Formula & Symmetry & Method & Calculated minimum direct band gap [eV] \\
\hline
InGeRuO$_{6}$ & #163 & HSE06 hybrid DFT & 2.45 \\